DFT results

HfNbN2 (P4/mmm) by DFT (PBEsol) -> a-axis lattice constant 3.135 angstrom, unit-cell edge length c 4.440 angstrom, volumetric mass density 11.39 g/cm3, nearest-neighbor distance averaged over all atoms 2.217 angstrom
rhombohedral SbFeO3 (R3m), ε_[0001] = +1.5%, uniaxial by r2SCAN meta-GGA -> a-axis lattice constant 5.623 angstrom, unit-cell edge length c 7.227 angstrom, volumetric mass density 5.679 g/cm3, nearest-neighbor distance averaged over all atoms 1.940 angstrom, minimum distance from Fe to its nearest neighbors 1.918 angstrom, maximum first-shell Fe–neighbour separation r_max 1.918 angstrom